## V_O–2H complex near the interface of SiO2 on the polar GaN faces, 0.7 Å into amorphous SiO2 from interface 1 (Ga face, (0001), of GaN)
HSE06 results
remark: one site in one model; this method missed its lab check
transition level above valence band of GaN (+2/0): 1.88 eV

## elementary step CH3CCH3* → CH3CCH2* + H* on the Al/Cu-terminated η2-CuAl(001) surface, with cell axes ordered b < c < a
RPBE//rev-vdW-DF2 results
remark: not checked against measurements
reaction energy (each species adsorbed separately): 0.26 eV

## alpha-AlF3 (01-12), 6-fold coordinated site, reaction Al* + 3 F* + HNMe2(g) → Al vacancy + AlF2(NMe2)(g) + HF(g) at a top Al atom (originally bonded to 6 F), cell area 1.92 nm²
rev-vdW-DF2//r2SCAN+rVV10 results
remark: r2SCAN+rVV10 missed its lab check on which materials etch
overall reaction energy per atom removed: 5.66 eV

## polar orthorhombic (Pca21) ZrO2 with Ge on 6.25% of the cation sites and Sn on 6.25% of the cation sites, stress-free, one quasi-random Zr28Ge2Sn2O64 cell, single domain, axis 1 the long one and 3 along the polarization as counted from fluorite
LDA results
remark: not checked against measurements; uncertain, as one strain is very soft
piezoelectric constant d33: -4.0 pm/V
piezoelectric constant d31: -4.7 pm/V
piezoelectric constant d32: -3.3 pm/V
piezoelectric constant d15: -4.6 pm/V
piezoelectric constant d24: 12.8 pm/V

## hydroxylated m-HfO2(-111) surface (OH coverage: 2.3 nm⁻² terminal, 2.3 nm⁻² bridging), gain peak (mostly the O-H stretch of hydrogen-bonded OH bonded to two Hf; the higher in wavenumber of 2 such) in the infrared difference spectrum (after less before, reacting groups only, field normal to the surface, 20 cm-1 line width) of the step O-H* + MoOCl4 → O-MoOCl3* + HCl, simulation cell of 1.3 nm²
r2SCAN+rVV10 results
remark: such values missed their lab check in r2SCAN+rVV10; other bonds also changed, which the equation doesn't show; the product may have lower forms
harmonic wavenumber: 3447 cm-1

## O vacancy with 2 N in place of 2 O beside it near the interface of Al2O3 on Si(001), d = 0.2 Å from interface 1 (upper Si(001)/a-Al2O3 interface) into amorphous Al2O3
HSE06 results
remark: one site in one model; includes a wider rearrangement of the stack; not checked against measurements
passivation reaction energy (negative if exothermic) exchanging atoms with N2 molecules and O2 molecules (Fermi level at mid-gap of Si): 7.84 eV

## Rh-Al compound RhAl [Pm-3m, No. 221], randomly placed Mg atoms on Al sites, Al-site fraction 50%, overall site fraction 25.0/100, no phonons, direction-averaged
PBEsol + Kubo-Greenwood results
remark: the extrapolation to zero broadening is over 20% unsure
residual resistivity: 7.5 μΩ cm
residual resistivity per defect concentration: 0.30 μΩ cm per % of sites

## gas-phase reaction InCl2F + HF → InClF2 + HCl
ωB97X-D3(BJ) results
In-F distance (new bond in the first product): 1.92 Å
In-F Mayer bond order (new bond in the first product): 0.89
Hirshfeld charge on the In in the first product: 0.87 e
H-Cl distance (new bond in the second product): 1.28 Å
H-Cl Mayer bond order (new bond in the second product): 0.99